Calculations on the band of the antisymmetric Si-O stretch of O bonded to two Si (one mode per cell) at the reacting site before the step O-SiMe3* + Si2Cl6 → O-Si(SiCl3)Cl2* + SiMe3Cl (earlier: SiMe3(NMe2) binds at O-H and loses NMe2 as HNMe2; SiCl3 = trichlorosilyl) on Q³ α-cristobalite SiO2(101) surface (4.9 SiOH nm⁻²) (supercell cross-section 1.6 nm²) with GGA-PBEsol (remark: not checked against measurements; rough, from few k-points) yield an in-plane IR intensity per cell (x + y) of 15 km/mol.